r2SCAN run on platinum rhodium silicide (Pt2RhSi) (space group Cmcm), (010) surface finished: surface energy γ = 1.69 J m-2